formula & space group & functional & remark & formation energy [eV/atom] \\
\hline
LaMg4Ca3 & #123 & OFR2 & doubtful: it includes the strain energy of another functional's geometry & -0.08 \\